orthorhombic ZnRh₃Mg₃ in Cmmm / DFT (r2SCAN) / mean atomic volume: 16.2 Å³/atom